| Formula | Case | Functional | Remark | Result |
|---|---|---|---|---|
| Sb_Si at the rough SiO<sub>2</sub>/Si(001) interface | 0.84×10¹⁴ cm⁻² | r2SCAN | includes band bending; an idealized interface; this method failed its lab check | potential step from the dopant (rise of SiO2's bands against Si's) -0.37 eV |
| junction between ZnSe and In<sub>0.375</sub>Al<sub>0.4375</sub>Ga<sub>0.1875</sub>P grown on Ge(110) | - | HSE06+SOC | - | hole barrier from the first layer into the second -0.273 eV; computed first layer's gap 2.319 eV; computed second layer's gap 2.166 eV |
| orthorhombic BaI<sub>2</sub>(100) with a tetragonal Cr<sub>5</sub>B<sub>3</sub>(001) overlayer | - | r2SCAN+rVV10 with HSE06 band edges | this method failed a lab check: a barrier's change between two metals on one substrate | electron barrier 1.20 eV; hole barrier 2.70 eV |
| LiNbO<sub>3</sub>(11−20) with a Pb(001) overlayer | - | r2SCAN+rVV10 | this method failed a lab check: a work of adhesion's change between two substrates | work of separation 0.37 J/m²; work of adhesion (at most twice the metal's surface energy) 0.37 J/m²; contact angle 102 degrees |
| cubic SrO(100)/spinel ZnCr<sub>2</sub>O<sub>4</sub>(100) stack | - | r2SCAN+rVV10 | - | work of separation 1.40 J/m²; shortest distance across 1.86 Å; interface dipole -2.33 eV |
| YF<sub>3</sub>(001) with an In(101) overlayer | - | r2SCAN+rVV10 with HSE06 band edges | - | electron barrier 3.92 eV |
| hexagonal MoTe<sub>2</sub>(0001)/hexagonal InN(0001)A stack | - | r2SCAN+rVV10 | - | work of separation 0.88 J/m²; shortest distance across 1.99 Å |
| AlBa on amorphous HfO2 | - | r2SCAN | a learned potential made the glass; this method failed a lab check: effective work function on HfO₂ | effective work function 3.239 eV |
| Y-terminated YB<sub>2</sub>(11−21) with a Bi(0001) overlayer | - | r2SCAN+rVV10 | - | spacing 1.43 Å |
| tetragonal Ba<sub>2</sub>ZrO<sub>4</sub>(001)/tetragonal SnO<sub>2</sub>(110) stack | - | r2SCAN+rVV10 | - | work of separation 1.04 J/m²; shortest distance across 1.95 Å; interface dipole -2.57 eV |
| H-terminated diamond(110) contacted by SrGe | - | r2SCAN with HSE06 band edges | this method failed its lab check | electron barrier 3.30 eV; hole barrier 2.00 eV |
| Si(100) contacted by Nb<sub>5</sub>Si<sub>3</sub>, with H segregated at the interface | - | r2SCAN | - | interface energy 1.46 J/m² |